formula & system & functional & remark & XPS chemical shift of Cu 2p3/2 from the substrate component [eV] \\
\hline
bare Cu2O(111) & surface Cu atom (bonded to H and O, and to 2 Si of the adsorbate; 0.1 Å below the adsorbate-free surface's top heavy atom) beside reacted Si2H6 (split into SiH3 (on Cu and O) and SiH3 (on Cu)), coverage 0.81 per nm² & HSE06 ΔSCF on r2SCAN+rVV10 geometries & its lab check passed, but had no case like this; another termination may be more stable; the surface is metastable, as it has a lower form; includes a rearrangement of the slab; other products may be lower; less sure for a transition metal in a compound & 0.97 \\